Calculated properties

With r2SCAN+rVV10, we obtain for a free-standing HfO2 slab (parent phase: tetragonal P42/nmc, orientation: (101), cation layers: 6) (indexed on a 3.6 × 3.6 × 5.2 Å cell, bare, doped with 1 Ce for Hf per 45 Å² cell, dopants in the outermost cation layer) (remark: not checked against measurements; the doped film is only metastable) a ⟨ECoN⟩ of Ce of 6.5, an average bond length around cerium of 2.309 Å, an average q_Bader(Ce) of 2.39 e and a bond-vector change averaged over bonds far from the dopants of 0.00 Å.